{"compound": "bare Ru(0001) versus methylated amorphous SiO2 (SiOCH model) with 2.8 Si-CH3 per nm² and 1.4 OH per nm²", "system": "initial uptake of (benzene)(1,3-cyclohexadiene)ruthenium after the inhibitor acetic acid (100 Pa; a full layer wherever it stays), precursor at 10 Pa", "method": "transition-state theory on rev-vdW-DF2//r²SCAN+rVV10 (no better than guessing on published processes)", "remark": "this method missed its lab check on sticking probabilities; first steps on ideal surfaces, not a film's selectivity; one patch of a glass that a learned potential made; the limits are for a further step that takes 1 s or no time; the slab may have a lower form; this approach missed its lab check on selectivity; uptake on Ru(0001) is rough; uptake on SiOCH is rough", "lower limit of log_10[R_uptake(Ru(0001))/R_uptake(SiOCH)] at 150 °C": -11.6, "lower limit of log_10[R_uptake(Ru(0001))/R_uptake(SiOCH)] at 250 °C": -9.0, "lower limit of log_10[R_uptake(Ru(0001))/R_uptake(SiOCH)] at 350 °C": -7.3, "upper limit of the log10 uptake-rate ratio Ru(0001)/SiOCH at 150 °C": -8.0, "upper limit of the log10 uptake-rate ratio Ru(0001)/SiOCH at 250 °C": -3.5, "upper limit of the log10 uptake-rate ratio Ru(0001)/SiOCH at 350 °C": -0.6}